| compound | method | interlayer binding energy [meV Å⁻²] | interlayer distance [Å] | interface dipole (ID) [eV] |
|---|---|---|---|---|
| ZrNBr/HfS2 heterobilayer | r²SCAN+rVV10 | 13.6 | 3.40 | -0.0591 |
| CaFI/WTeS heterobilayer | r²SCAN+rVV10 | 12.9 | 3.56 | -0.106 |
| HfS2 on ZrSSe | r²SCAN+rVV10 | 13.8 | 3.37 | -0.0126 |
| MoSSe/WTeSe heterobilayer | r²SCAN+rVV10 | 17.6 | 3.54 | -0.00967 |